| crystal | space group | case | method | remark | result |
|---|---|---|---|---|---|
| MoReS2Se2 | Cm | 2D sheet, 2 ML | rev-vdW-DF2 | - | D(E) averaged from about 0.2 eV below to about 0.2 eV above EF 0.465 states/eV per atom |
| rutile-type CrO2 | - | (1 0 0)-oriented surface, 6.6 Å thin film | LDA | - | D(E) averaged from about 0.2 eV below to about 0.2 eV above EF 0.410 states/eV per atom; spin polarisation in the vicinity of the Fermi level 99.83 %; largest local magnetic moment (spin contribution) 2.469 μ_B |
| GeIrPtSi | Pmn21 | (1 0 0)-oriented surface, 3.6 Å thin film | PW91 | - | D(E) averaged from about 0.2 eV below to about 0.2 eV above EF 0.479 states/eV per atom |
| IrO2 | P42/mnm | (1 0 0)-oriented surface, 4.5 Å thin film | PBEsol | - | D(E) averaged from about 0.2 eV below to about 0.2 eV above EF 0.958 states/eV per atom |
| CoNiSi4 | R-3m | - | WC | - | D(E) averaged from about 0.2 eV below to about 0.2 eV above EF 0.172 states/eV per atom |
| rock-salt PSn | Fm-3m | (0 0 1)-oriented surface, 5.6 Å thin film | revPBE | - | D(E) averaged from about 0.2 eV below to about 0.2 eV above EF 0.353 states/eV per atom |
| Ru2TaTi | P4/mmm | (1 1 0)-oriented surface, 6.6 Å thin film | PBE | - | D(E) averaged from about 0.2 eV below to about 0.2 eV above EF 0.782 states/eV per atom |
| STeW | Pm | 2D sheet, 1-layer | vdW-DF-cx | doubtful | D(E) averaged from about 0.2 eV below to about 0.2 eV above EF 0.196 states/eV per atom |